interstitial H near the interface of nitrided SiO2 on the polar faces of 4H-SiC, 1.9 Å into the amorphous SiO2 from interface 1, the Si face, (0001), of 4H-SiC against nitrided SiO2, bonded to 1 N at charge +1, bonded to 1 Si at charge -1 by r²SCAN (remark: one site in one model; a metastable level in HSE06; the same calculation in HSE06 missed its lab check) → transition level above valence band of 4H-SiC (0/-1) 0.50 eV